Computed values

VPt3 (space group Pm-3m) by DFT (r2SCAN) => density of states within about 0.2 eV of the Fermi energy 0.934 states/eV per atom, mean magnitude of the group velocity on the Fermi surface 2.953 10⁵ m/s, spin polarization near EF 61.43 %, largest single-site spin moment (m_max) 1.736 Bohr magnetons [observed: VPt3 (phase not stated): ordered moment = 1 μB (for V, 1.7 K, atomically ordered)]
GeSnS2Te2 (space group P3m1), on the lattice of TiSnS2Te2 by DFT (LDA) => density of states within about 0.2 eV of the Fermi energy 0.487 states/eV per atom
YTaN2 (space group P63/mmc) by MS-B86bl => density of states within about 0.2 eV of the Fermi energy 0.026 states/eV per atom
Y2ZnFe3 (space group R-3m) by PBEsol+SOC => density of states within about 0.2 eV of the Fermi energy 0.986 states/eV per atom, largest single-site spin moment (m_max) 1.639 Bohr magnetons, maximum magnitude of the site-projected orbital moment 0.053 Bohr magnetons